First-principles data

Within r2SCAN+U+rVV10, chromium(III) bromide in No. 193 is found to have a shear modulus of 7 GPa and a Young's modulus of 19 GPa.

LuGaO3 in P63cm (temperature: 300) was studied in Boltzmann equation in the hybrid HSE06, where its average lattice thermal conductivity at 300 K from the Boltzmann transport equation (HSE06) equals 13.74 W/m·K, its HSE06 lattice thermal conductivity along the least conductive direction at 300 K equals 12.83 W/m·K, its ratio of κL along the most conductive direction to that along the least conductive at 300 K (Boltzmann transport, HSE06) equals 1.21, its mean relative phonon linewidth at 300 K (BTE, HSE06) equals 2.10 % and its coherence (tunnelling) conductivity normalised to total κL at 300 K (HSE06 + BTE) equals 4.00 %.

As1 La3 S6 in No. 36 was studied in HSE06, with r2SCAN's spin-orbit correction, where its calculated photodiode Eg equals 2.62 eV.

Within r2SCAN, La2 Mo1 N3 in No. 71 is found to have a V/N of 16 A^3/atom.

orthorhombic iron(III) molybdate was studied in derived from displacements and Berry phases for the dielectric response (r2SCAN+U+rVV10), where its lowest polar transverse optical phonon frequency ωTO equals 64 cm⁻¹.

Nb1 P2 Sc3 in No. 26 was studied in r2SCAN, where its site magnetic moment (max.) equals 0.11 Bohr magnetons, its net magnetization equals 0.01 T and its absolute DOS spin polarization at EF equals 11 %.

ZrMoN2 in Pnma was studied in r2SCAN+rVV10, where its crystallographic density Dx equals 8.16 g/cm3, its E_compound − E_competing phases equals -38 meV atom⁻¹, its atomisation energy per atom equals 6.75 eV atom⁻¹ and its density of states at the Fermi energy equals 0.29 per eV per atom.

Ge7 Ir3 in No. 229 was studied in r2SCAN, where its V/N equals 17 A^3/atom.

Cu8 Rh1 in No. 139 was studied in r2SCAN, where its shear modulus equals 55 GPa and its Young's modulus equals 151 GPa.

Sc4Al4O11 in P1 was studied in DD-r2SCANH, where its calculated band gap equals 3.2 eV.

Within TASK, langasite-type strontium tantalum gallium silicate is found to have a calculated difference between the minimum direct gap and the fundamental gap with the TASK functional of 0.08 eV.

the (11-23) In3 Na2 Zn1 surface in No. 166 was studied in r2SCAN, where its work function equals 3.5 eV.